First-principles data

Compound; Symmetry; Theory; Free-carrier plasma frequency [eV]; Root mean square (RMS) electron velocity on the Fermi surface [×10⁵ m/s]; Product of resistivity and mean free path [×10⁻¹⁶ Ω m²]; Minimum unscreened plasma frequency [eV]; Largest principal value of ωp [eV]; Product of resistivity and electron mean free path along the most favourable axis [×10⁻¹⁶ Ω m²]
NbNi15Cu4; P4/mmm; r2SCAN meta-GGA; 3.16; 2.40; 14.9; 2.29; 3.51; 12.6